Computed values

We ran DFT-r2SCAN on an O atom (neighbours Ga at 1.85 Å (which has 4 O), Ga at 1.86 Å (4 O), In at 2.11 Å (5 O)) in a-InGaO (In:Ga = 1:2) (non-defective cell, melt-quench realization 8) (remark: not checked against measurements; a learned potential made the glass) and found that its initial-state O 1s binding energy relative to the average for oxygen in the defect-free film is 0.38 eV.
We ran HSE06 ΔSCF on r²SCAN geometries on an In atom (neighbours O at 2.11, 2.13, 2.15, 2.19, 2.20 and 2.20 Å; nearest metal In at 3.18 Å; 2.55 Å from the defect) at interstitial H (charge +1; as a hydroxyl; nearest metals In at 2.5 Å, In at 2.6 Å, In at 2.6 Å, In at 3.0 Å and In at 3.4 Å) in amorphous In2O3 (remark: not checked against measurements; a learned potential made the glass; without the cell's charged background, about 0.2 eV higher per unit of positive charge) and found that its In 3d core-level binding energy shift relative to the In average in the defect-free film is 0.19 eV.
We ran r²SCAN+rVV10 on the etch step (*N)2(*NH)SiF + H2O(g) → (*N)(*NH)SiF(OH) + *NH (H2O breaking the Si-N back bond (to *N)) on (0001)-oriented β-Si3N4 capped with F and NH at respective areal densities of 6.0 and 6.0 per nm² (cell area 1.50 nm²) (remark: one edge is a state of the slab's back) and found that its theoretical electronic gap of the starting thin slab model, counting surface states is 4.59 eV and its theoretical electronic gap of the thin slab model with surface-bound products, counting surface states is 4.62 eV.
We ran rev-vdW-DF2 on the reaction cyclo[C(CH2CH3)CH2CH2CH2CH]* → cyclo[C(CH2CH3)CH2CH2CHCH]* + H* on Ir(100) (remark: not checked against measurements) and found that its Δ_rE for separately adsorbed species is -0.51 eV.
When an Os atom occupying a Mo lattice site in MoC in P-6m2, no. 187 (chemical potentials bounded by the elemental phases or spontaneous vacancy formation, competing compounds not considered) is calculated with PBEsol on r²SCAN geometries (remark: not checked against measurements), the Os impurity formation energy in the Mo-rich limit, referenced to bulk Os is 0.79 eV and the Os impurity formation energy in the C-rich limit, referenced to bulk Os is 0.34 eV.
When the gas-phase abstraction Ir(cod)Cp + H → Ir(cyclo[CH2CH2CHCHCH2CHCHCH])Cp + H2 (cod: 1,5-cyclooctadiene) is calculated with PW6B95-D3(BJ)//ωB97X-D3(BJ) (remark: the same calculation in ωB97M-V missed its lab check on activation energies), the activation enthalpy at 298 K relative to the separated reactants on the doublet surface is 4.6 kJ mol⁻¹.
We ran B3LYP-D4/C-PCM on the transition state in the aqueous cleavage of the Sn-O bond of SnF3-OSi(OH)3 (a cluster model of a silicate of Sn) by OH⁻ (3 further explicit waters, etchant at 1 mol/L, hydrolysis; at this point: Sn-O breaks) and found that its length of the Sn–O bond to the leaving group is 3.465 Å and its magnitude of the imaginary vibrational frequency is 52 cm^-1.
We ran ωB97M-V/SMD//B3LYP-D4 on the oxidative attack of aqueous HO2⁻ on the Si–Ge bond of the Si(OH)F2–GeH3 cluster model of SiGe (3 additional explicit water molecules, 1 M etchant, stepwise oxidation) (remark: this method missed its lab check; another of the molecules may react from a side branch more easily; rough, as its top isn't a saddle; ωB97M-V's barriers for Ge and SiGe are far above those from measured etch rates) and found that its Gibbs free energy barrier at 25 °C (largest rise from the reactants or any preceding minimum) is 47.3 kJ mol⁻¹ and its log10 of the reaction rate per bond in 1/s from the Eyring equation at 25 °C with 1 M etchant is 4.5.
When Mo on Ga's site in β-Ga2O3 in C2/m (charge +1, spin 1, on the Ga site with 6 O at a mean 2.00 Å, about C1 symmetry, nucleus: Mo with 6 O at 1.94 to 2.11 Å, part of the defect and with the most spin) is calculated with DD-PBE0 on HSE06 geometries (remark: not checked against measurements), the ⁹⁵Mo quadrupolar coupling constant C_Q is 6.97 MHz.
We ran DFT-r2SCAN on an In atom (bonded to 6 O; 2.40 Å from the defect) at interstitial H (charge +1; as a hydroxyl; nearest metals In at 2.4 Å, In at 2.4 Å, In at 2.7 Å, Ga at 2.7 Å and Ga at 2.9 Å) in a-InGaO (In:Ga = 2:1) (remark: such values missed their lab check, which had only other elements; a learned potential made the glass) and found that its ¹¹⁵In NQCC (C_Q) is 208 MHz and its asymmetry parameter η of the electric field gradient tensor is 0.19.
When the SiH3/CoSi(100) adsorption system (Co/Si-terminated, 3.4 CO/nm² preadsorbed) (supercell area of 1.17 nm²) is calculated with rev-vdW-DF2, the q_Bader(ads) is 0.09 e, the change in work function due to adsorption is -0.07 eV and the harmonic ν_max of the adsorbate is 2109 cm^-1.
When the reaction Si-Si + H2S → Si-SH + H-Si of one molecule with one Si-Si bond in hydrogenated amorphous silicon, with 10% H (modelled as H12Si108) (at one 2.39 Å bond picked for a low transition state, with the attacked Si bonded to 4 Si, and the leaving Si to 4 Si at angles of 94°, 120° and 124° to the bond) is calculated with transition-state theory on r²SCAN+rVV10 (remark: not checked against measurements; a learned potential made the glass; other bonds change too; may be several orders of magnitude too high; no tunnelling or back reaction), the lg k at 25 °C (rate constant k in s⁻¹, reactant molecule already beside the bond) is 1.0.
We ran DFT-PBEsol on diffusive transport of N in a bulk bcc W matrix (remark: the same calculation in r2SCAN missed its lab check) and found that its activation enthalpy of diffusion, including any defect formation enthalpy is 0.76 eV.
We ran r²SCAN on HSE06 geometries on As on N's site next to B on Ga's site in wurtzite GaN in P63mc (charge +1, spin 1/2, about Cs symmetry, nucleus: B with 3 N at 1.57 Å and 1 As at 2.22 Å, part of the defect, 2.22 Å from the atom with the most spin) and found that its ¹¹B nuclear quadrupole coupling eQV_zz/h is 2.29 MHz and its spin-up minus spin-down electron count in the atom's Voronoi cell is 0.060 electrons.
When an ordered monolayer of the phosphonic acid C18H39O3P (R-PO(OH)2 → RPO3* + H2, R = octadecyl) on clean cobalt (0001) surface (coverage 3.81 molecules nm⁻², 1 per surface cell) is calculated with BEEF-vdW on rev-vdW-DF2 geometries (remark: not checked against measurements), the reaction energy per molecule relative to the uncoated surface and gas-phase molecules (negative = favorable) is -1.68 eV and the work function of the unfunctionalized surface is 5.14 eV.
When an Al atom occupying a C lattice site in 4H-SiC (at a hexagonal (h) C lattice site, total spin moment 1 μB in the 0 charge state and 0 μB in the -1 charge state, a metastable rather than ground state in the -1 charge state) is calculated with HISS + one-dimensional multiphonon theory with HSE06 coupling (remark: the same atoms are lower as another defect; other routes probably dominate; such values missed their lab check badly, and real capture can be far faster), the electron-capture cross section of the 0 charge state at 300 K, direct multiphonon process is 6.8e-21 cm².